Simulation summary

When Ba2ZrTiO6 (Fm-3m) (at a temperature of 300 K) is calculated with DFT (r2SCAN), the median mean free path Λ of thermal energy carriers is 6.1 nm, the κ-weighted median phonon speed is 3.4 km/s and the median phonon lifetime (heat-carrying modes) is 2.6 ps.
We ran DFT (r2SCAN) on schafarzikite-type MgSb2O4 (at a temperature of 300 K) and found that its κ_lat (a axis) is 3.7 W/m·K, its κL,b is 3.7 W/m·K and its lattice thermal conductivity along the c axis is 6.4 W/m·K.
We ran r2SCAN+rVV10 on GaGeAsSe (P3m1) (at a temperature of 600 K) and found that its lattice thermal conductivity is 8.3 W/m·K, its lattice thermal conductivity without isotope scattering is 8.4 W/m·K, its phonon thermal conductivity for a grain size of 100 nm is 5.1 W/m·K, its lattice thermal diffusivity (D_lat) is 5.0 mm²/s, its volumetric specific heat at constant volume is 1.67 MJ/(m³ K) and its heat-capacity-weighted anharmonic phonon linewidth as a percentage of frequency is 1.5.
When Sr3Ga2As4 (C2/c) (at a temperature of 600 K) is calculated with r2SCAN+rVV10, the third-order force as a percentage of the second-order force for classical thermal displacements is 27, the percent 4-phonon contribution to τ⁻¹ of heat-carrying phonons is 14 and the 100 × κC/(κP + κC) is 25.
We ran HSE06 + spin-orbit coupling on hole-type charge carriers in ordered AlSb0.125As0.875 (F-43m) and found that its thermoelectric power (TEP) at 600 K with doping of 1e+18 per cubic centimetre is 572 μV/K, its thermoelectric power (TEP) at 600 K with doping of 1e+19 per cubic centimetre is 376 μV/K, its thermoelectric power (TEP) at 600 K with doping of 1e+20 per cubic centimetre is 194 μV/K and its thermoelectric power (TEP) at 600 K with doping of 1e+21 per cubic centimetre is 75 μV/K.
When NiGaF6 (R-3) is calculated with r2SCAN+U and PBEsol+U, the electronic part of the relative permittivity (εel) is 3.22, the ε_ion is 4.63, the RI is 1.79, the n_max − n_min is 0.059, the reflectance in the transparent region below the gap is 0.081 and the electronic contribution to the polarizability is 9.24 Å³ per formula unit.
When Sr2CaSe3 (Immm) is calculated with r2SCAN+rVV10, the maximum phonon wavenumber is 236 cm⁻¹, the highest LO phonon frequency at Γ is 236 cm⁻¹, the phonon band center is 130 cm⁻¹, the Debye temperature from the first moment of the phonon density of states is 250 K, the largest gap in the phonon spectrum is 0 cm⁻¹ and the E_ZPE is 24.2 meV per atom.
We ran r2SCAN + spin-orbit coupling on holes in Cu9SbAs2S12 (I-42m) (remark: The undoped crystal's own electrons and holes change the coefficient by 10 μV/K or more up to 10²⁰ per cm³ at 300 K, up to 10²⁰ at 600 K and up to 10²¹ at 900 K, and the second set's often at heavier doping and lower temperature too. Those values hang on the overlap, and on giving electrons and holes the same relaxation time. r2SCAN can close a real gap. HSE06 gives these bands a gap of 0.62 eV) and found that its thermoelectric power (TEP) at 900 K with doping of 1e+18 per cubic centimetre is 32 μV/K, its thermoelectric power (TEP) at 900 K with doping of 1e+19 per cubic centimetre is 34 μV/K, its thermoelectric power (TEP) at 900 K with doping of 1e+20 per cubic centimetre is 55 μV/K and its thermoelectric power (TEP) at 900 K with doping of 1e+21 per cubic centimetre is 120 μV/K.